Simulation summary

1. H₂Mg₄O₅ (space group P-3m1), sheet, 2 layers: DFT-LDA EA 1.1 eV
2. AsGaInP (space group P3m1), (11-20) surface, 8.1 Å film: GGA-PBEsol γ_surf 0.6 J/m^2
3. CuRh₂S₄ (space group I4₁/amd), neutral Cu vacancy, 28-atom cell: PW91 (remark: doubtful) electronic DOS in a window of about ±0.4 eV centered on the Fermi energy 0.602 states/eV per atom
4. As₂B₆N₃P (space group P31m): PET-OMat-S (machine-learned potential) volume per atom 10 A^3/atom
5. Al2TeSe (space group P-6m2): PBE+D3(BJ) formation enthalpy -0.4 eV atom⁻¹
6. Cu₃Zn (space group Pmmm), (110) surface, 8.4 Å film: GGA-PBEsol work function Φ 4.9 eV
7. PbHgSe2 (space group R3m): DFT-LDA elastic constant C13 16.50 GPa, elastic constant C33 38.45 GPa, elastic constant C44 5.12 GPa, Voigt-Reuss-Hill Poisson ratio ν_VRH 0.356
8. CoCu₃ (space group C2/c), (001) surface, 3.5 Å film: MACE-MPA-0 (machine-learned potential) γ_surf 1.6 J/m^2